Calculated properties

PBEsol gives ScInS2 [R3m] (-2.4% biaxial strain in the (0001) plane) an E_strained − E_unstrained of 9.087 meV/atom and a direction-averaged in-plane stress σip (positive for tension) of -2.856 GPa.
LDA predicts that KIrS2 [R3m] (+3% uniaxial strain along [0001], other dimensions held) has an E_strained − E_unstrained of 5.615 meV/atom and a stress along the uniaxial loading direction (positive for tension) of 3.040 GPa.
r2SCAN gives strontium zincate [R-3m] (-2% biaxial strain in the (10-10) plane) an E_strained − E_unstrained of 6.739 meV/atom and a direction-averaged in-plane stress σip (positive for tension) of -2.899 GPa.
PET-OMat-S (machine-learned potential) predicts that Ru3Zn [P-6m2] (+2% biaxial strain in the (10-10) plane) has an E_strained − E_unstrained of 13.65 meV/atom and a direction-averaged in-plane stress σip (positive for tension) of 7.631 GPa.
optB88-vdW predicts that 2H-tungsten(IV) selenide (+3% shear strain between [11-20] and [0001]) has an E_strained − E_unstrained of 0.804 meV/atom and a tangential stress of 0.397 GPa.
optB86b-vdW predicts that Be2Hg2STe3 [Pmm2] (-1% biaxial strain in the (001) plane) has an E_strained − E_unstrained of 1.093 meV/atom and a direction-averaged in-plane stress σip (positive for tension) of -0.660 GPa.
PET-MAD-S 1.6+D3(BJ) (machine-learned potential) gives GaAlAsSb [Pmc21] (-0.5% biaxial strain in the (100) plane) an E_strained − E_unstrained of 0.493 meV/atom and a direction-averaged in-plane stress σip (positive for tension) of -0.636 GPa.
LDA predicts that MgLaCu2 [Fm-3m] (+3.6% biaxial strain in the (111) plane) (remark: doubtful) has an E_strained − E_unstrained of 9.065 meV/atom.
PBEsol predicts that cubic trisodium antimonide (-1% uniaxial strain along [001]) has an E_strained − E_unstrained of 0.099 meV/atom and a stress along the uniaxial loading direction (positive for tension) of -0.098 GPa.
PET-OMAD-S (machine-learned potential) gives Pb5S2Se3 [I4/mmm] (+3% biaxial strain in the (001) plane) an E_strained − E_unstrained of 18.83 meV/atom and a direction-averaged in-plane stress σip (positive for tension) of 3.405 GPa.
WC gives Zn2HgSe2Te [Cm] (+2.25% shear strain between [100] and [010]) an E_strained − E_unstrained of 0.784 meV/atom and a tangential stress of 0.464 GPa.
r2SCAN predicts that CuInTe2 [I-42d] (-1% biaxial strain in the (110) plane) has an E_strained − E_unstrained of 1.745 meV/atom and a direction-averaged in-plane stress σip (positive for tension) of -0.927 GPa.
r2SCAN gives CsLi2BiBr6 [R-3] (-0.5% biaxial strain in the (10-10) plane) an E_strained − E_unstrained of 0.145 meV/atom and a direction-averaged in-plane stress σip (positive for tension) of -0.128 GPa.
PET-OMat-S (machine-learned potential) predicts that cubic aluminium antimonide (+2.4% biaxial strain in the (110) plane) has an E_strained − E_unstrained of 11.05 meV/atom and a direction-averaged in-plane stress σip (positive for tension) of 2.343 GPa.
PET-OMAD-S (machine-learned potential) predicts that TiSi4TaC6 [P3m1] (+2.4% biaxial strain in the (10-10) plane) has an E_strained − E_unstrained of 17.36 meV/atom and a direction-averaged in-plane stress σip (positive for tension) of 9.849 GPa.
GFN1-xTB (tight binding) gives NiAs-type aluminium arsenide (+1% uniaxial strain along [0001]) (remark: doubtful: it relaxed to a cell whose proportions differ from the given one's by over 8%) an E_strained − E_unstrained of 0.881 meV/atom and a stress along the uniaxial loading direction (positive for tension) of 1.276 GPa.
r2SCAN predicts that Al3PAsSb [P3m1] (+2.4% biaxial strain in the (11-20) plane) has an E_strained − E_unstrained of 12.91 meV/atom and a direction-averaged in-plane stress σip (positive for tension) of 3.490 GPa.
PBEsol gives SiGe [P-3m1] (-0.75% biaxial strain in the (0001) plane) an E_strained − E_unstrained of 1.532 meV/atom and a direction-averaged in-plane stress σip (positive for tension) of -1.562 GPa.
HSE03 predicts that NiAs-type SnCu [P63/mmc] (+2.4% biaxial strain in the (10-10) plane) has an E_strained − E_unstrained of 8.185 meV/atom and a direction-averaged in-plane stress σip (positive for tension) of 2.581 GPa.
r2SCAN predicts that zirconium orthogermanate [Cmmm] (-3% biaxial strain in the (001) plane) has an E_strained − E_unstrained of 25.99 meV/atom and a direction-averaged in-plane stress σip (positive for tension) of -12.89 GPa.
PBEsol gives CsRb2ReO4 [I-4] (+1.6% biaxial strain in the (001) plane) an E_strained − E_unstrained of 1.724 meV/atom and a direction-averaged in-plane stress σip (positive for tension) of 0.797 GPa.
optPBE-vdW gives chalcopyrite ZnSnAs2 [I-42d] (+1% biaxial strain in the (001) plane, other dimensions held) an E_strained − E_unstrained of 1.712 meV/atom and a direction-averaged in-plane stress σip (positive for tension) of 1.087 GPa.
PET-OMat-S (machine-learned potential) gives chalcopyrite copper gallium ditelluride [I-42d] (+3% uniaxial strain along [100]) an E_strained − E_unstrained of 3.308 meV/atom and a stress along the uniaxial loading direction (positive for tension) of 1.272 GPa.
r2SCAN predicts that α-strontium metasilicate [C2/c] (+0.8% biaxial strain in the (100) plane) has an E_strained − E_unstrained of 0.941 meV/atom and a direction-averaged in-plane stress σip (positive for tension) of 1.248 GPa.